Simulation summary

Q: What does r2SCAN give for TiCd (P4/nmm)?
A: The density of states within about 0.2 eV of the Fermi level is 0.554 states/eV per atom and the mean Fermi velocity is 3.858 10⁵ m/s.